Calculated properties

We ran GGA-PBEsol on Zn3S2Se [I-4m2] (-1.5% equibiaxial strain in (001)) (remark: without LO-TO splitting) and found that its ω_max(Γ) is 329 cm⁻¹.
We ran PET-OMat-S (machine-learned potential) on Ge2SnN4 [Pm] (remark: without LO-TO splitting) and found that its ω_max(Γ) is 844 cm⁻¹.